Simulation summary

SrLaCuO4 [I4mm], +1.5% biaxial strain parallel to (001); r²SCAN; calculated band gap 0.0 eV
CoAg2Al3 [P3m1], spin-unpolarized; LDA; calculated band gap 0.0 eV
SnSiC2 [P3m1]; HSE06@PBE; calculated band gap 2.5 eV
BSb [P3m1]; HSE06; calculated band gap 0.0 eV